| crystal | symmetry | case | method | ⟨dNN⟩ [Å] | slab thickness between the outermost nuclei [Å] | shortest interatomic distance d_min [Å] |
|---|---|---|---|---|---|---|
| ScCoP (010) | Pnma, no. 62 | 7.4 Å thick | DFT (r2SCAN) | 2.321 | 5.850 | 2.131 |